First-principles data

Task: estimate the r2SCAN result for BaAg2AlTe4 in I-42m, no. 121.
Answer: density of states within about 0.2 eV of the Fermi level 0.378 states/eV per atom

Task: estimate the TM result for hcp Fe in P63/mmc.
Answer: density of states within about 0.2 eV of the Fermi level 1.203 states/eV per atom and mean Fermi velocity 3.586 10⁵ m/s

Task: estimate the MGGAC result for Fe4STe3 in P4mm, no. 99 (+3% isotropic strain within the (001) plane).
Answer: density of states within about 0.2 eV of the Fermi level 0.810 states/eV per atom, spin polarisation near the Fermi level -23.68 % and largest spin moment on one atom 2.905 μB

Task: estimate the LDA result for RhNiAl in P3m1.
Answer: density of states within about 0.2 eV of the Fermi level 1.126 states/eV per atom and largest spin moment on one atom 0.000 μB

Q: What does OFR2 give for VNbWRu3 in P4mm (-1.6% biaxial strain in the (001) plane)?
A: The density of states within about 0.2 eV of the Fermi level is 0.939 states/eV per atom.

Task: estimate the PBEsol result for Sc2Cu2Al2InSn in Cmmm (+2.25% biaxial strain in the (100) plane).
Answer: density of states within about 0.2 eV of the Fermi level 0.448 states/eV per atom and mean in-plane stress, positive in tension 3.213 GPa

Q: What does r2SCAN give for TiW7 in P4/mmm, no. 123?
A: The density of states within about 0.2 eV of the Fermi level is 0.364 states/eV per atom.

Q: What does r2SCAN give for Cu3Pd3In2SnSb in Pm, no. 6 (+1% isotropic strain within the (001) plane)?
A: The density of states within about 0.2 eV of the Fermi level is 0.270 states/eV per atom and the mean in-plane stress, positive in tension is 1.794 GPa.

Task: estimate the LDA result for MgNi2Ga in Fm-3m (on the lattice of MgPd2Ga).
Answer: density of states within about 0.2 eV of the Fermi level 0.671 states/eV per atom, mean Fermi velocity 5.034 10⁵ m/s and largest spin moment on one atom 0.000 μB

Q: What does HSE06 give for CrB-type ScSi (+3% equibiaxial strain in (100), other strain components zero)?
A: The density of states within about 0.2 eV of the Fermi level is 0.401 states/eV per atom and the mean Fermi velocity is 5.986 10⁵ m/s.

Q: What does LDA give for CrIr3 in Pm-3m, no. 221?
A: The density of states within about 0.2 eV of the Fermi level is 0.733 states/eV per atom, the mean Fermi velocity is 5.649 10⁵ m/s, the spin polarisation near the Fermi level is 34.25 % and the largest spin moment on one atom is 1.326 μB.

Q: What does PBEsol give for Fe7RhNi2 in P3m1, no. 156 (remark: doubtful)?
A: The density of states within about 0.2 eV of the Fermi level is 1.238 states/eV per atom, the spin polarisation near the Fermi level is -12.22 % and the largest spin moment on one atom is 2.450 μB.

Q: What does r2SCAN give for Sc5RhPd4 in P4/mmm (-2% biaxial strain in the (100) plane)?
A: The density of states within about 0.2 eV of the Fermi level is 0.567 states/eV per atom and the mean in-plane stress, positive in tension is -3.297 GPa.

Q: What does WC give for Mn2Ge in P6_3/mmc, no. 194 (+2.25% isotropic strain within the (0001) plane)?
A: The density of states within about 0.2 eV of the Fermi level is 0.940 states/eV per atom, the spin polarisation near the Fermi level is -13.36 %, the largest spin moment on one atom is 2.258 μB, the magnetocrystalline anisotropy (positive for an easy axis) is 0.182 meV/atom, the magnetocrystalline anisotropy per volume (positive for an easy axis) is 2.288 MJ/m³ and the orbital moment of the most magnetic element is 0.044 μB.

Task: estimate the HSE06 result for Ta3V4 in I4/mmm.
Answer: density of states within about 0.2 eV of the Fermi level 1.125 states/eV per atom

Task: estimate the optB88-vdW result for Mg4GaIn5 in P4/mmm.
Answer: density of states within about 0.2 eV of the Fermi level 0.383 states/eV per atom